DFT results

TASK predicts that the point defect Sn_i[0] in Hf2SnSe5Te [Cm] (27-atom cell) has a computed E_LUMO − E_HOMO of 0.000 eV.
PBE0 gives Cs2AuMnBr6 [I4/mmm] a computed E_LUMO − E_HOMO of 1.379 eV and a maximum local spin moment of 4.117 μ_B.
PBEsol gives the point defect Pb_Al (site 3 of 3) in Al4CO4 [Cmc2_1] (12.5% Pb) a computed E_LUMO − E_HOMO of 0.310 eV.
r²SCAN+SOC gives the point defect V_S[0] (site 3 of 5) in Pb10S9Se [C2/m] (40-atom cell) a computed E_LUMO − E_HOMO of 0.061 eV.
rVV10 gives the point defect V_S[0] (site 4 of 8) in HfSn3S8 [Pm] (24-atom cell) a computed E_LUMO − E_HOMO of 0.000 eV.
rVV10 predicts that the point defect P_Se (site 5 of 5) in In3Ga5Se5S3 [P3m1] (1 in 15) has a computed E_LUMO − E_HOMO of 0.000 eV.
HSE06 gives Rh6Bi3Te8Se [P1] (middle pair) a computed E_LUMO − E_HOMO of 0.133 eV.
HSE06 predicts that Ti substituting for Ta in CuTa2O6 [P-1] (1 in 8) (remark: not the ground state) has a computed E_LUMO − E_HOMO of 1.953 eV, a cell spin magnetic moment of 3 μ_B and a maximum local spin moment of 0.777 μ_B.
LDA gives the point defect Bi_Sn (site 1 of 2) in PbSn3Te4 [Cmmm] (1 in 12) a computed E_LUMO − E_HOMO of 0.000 eV.
PBEsol gives the point defect As_Hg in stannite Cu2HgSnTe4 (1 in 4) a computed E_LUMO − E_HOMO of 0.000 eV.
HSE06 gives the point defect Al_In[0] (site 3 of 5) in In5Al3As4Sb4 [R3m] (64-atom cell) a computed E_LUMO − E_HOMO of 0.134 eV.
TM gives Mg substituting for Ag in Ag2CdGeSe2Te2 [C2] (1 in 8) a computed E_LUMO − E_HOMO of 0.000 eV.
LC-ωPBE predicts that the point defect Sb_Sr[0] in Sr2ScSbO6 [I4/m] (30-atom cell) has a computed E_LUMO − E_HOMO of 6.469 eV, a cell spin magnetic moment of 1 μ_B and a maximum local spin moment of 0.247 μ_B.
PBEsol gives the point defect As_i[0] in In7P2As2Sb3 [I-4m2] (28-atom cell) a computed E_LUMO − E_HOMO of 0.000 eV.
PBEsol predicts that the point defect N_i[0] in Sr5Cu2O8 [I4/mmm] (45-atom cell) (remark: doubtful: the moment doesn't fit the electron count, so bands are partly filled on this k-mesh) has a computed E_LUMO − E_HOMO of 0.000 eV.
HSE06 predicts that Se substituting for O (site 3 of 4) in Ba2VO4 [P21/c] (1 in 16) has a computed E_LUMO − E_HOMO of 2.153 eV, a cell spin magnetic moment of 4 μ_B and a maximum local spin moment of 0.763 μ_B.
LDA gives As substituting for Se in Pb4SSeTe2 [R-3m] (1 in 4) a computed E_LUMO − E_HOMO of 0.000 eV.
HSE06 gives the point defect Cl_Te in Pb2SnSe2Te [P-3m1] (1 in 4) a computed E_LUMO − E_HOMO of 0.000 eV.
r²SCAN predicts that a neutral Sn vacancy in SnGeSi6 [Pmm2] (32-atom cell) has a computed E_LUMO − E_HOMO of 0.000 eV.
SOGGA11 gives the point defect V_Si[0] (site 4 of 9) in Sn7Si9 [Cm] (48-atom cell) a computed E_LUMO − E_HOMO of 0.000 eV.
HSE06 predicts that Li6CuB4O10 [P1] has a computed E_LUMO − E_HOMO of 4.234 eV and a maximum local spin moment of 0.748 μ_B.
vdW-DF-cx predicts that As substituting for Se (site 1 of 3) in ZrSn4S7Se3 [P3m1] (1 in 9) has a computed E_LUMO − E_HOMO of 0.000 eV.
HSE06 gives Co substituting for Si (next to 4 Si) in SiSn [I-4] (1 in 15) a computed E_LUMO − E_HOMO of 0.000 eV, a cell spin magnetic moment of 1 μ_B and a maximum local spin moment of 1.554 μ_B.
HSE06 predicts that the point defect Sn_i[0] in SnSi2 [P2/m] (24-atom cell) has a computed E_LUMO − E_HOMO of 0.000 eV.